DFT results

a mean-field microkinetic model on r2SCAN+rVV10//rev-vdW-DF2 (worse than guessing on published processes) gives thermal ALD of Ru on Ru(0001) from Ru(C2H5)Cp(CO)2, then (CH3)2NNH2 (doses: 10 Pa for 2 s then 100 Pa for 10 s, with 5 s purges) (remark: this model missed its lab check; the model has no sink for the precursor's carbon, so any that stays limits growth; no growth of Ru, with solid C favoured; that may be false, as this functional puts deposition too far uphill) a net Ru growth per cycle (100 °C) of 0.00 atoms/nm², a net Ru growth per cycle (200 °C) of 0.00 atoms/nm², a net Ru growth per cycle (300 °C) of 0.00 atoms/nm² and a net Ru growth per cycle (400 °C) of 0.00 atoms/nm².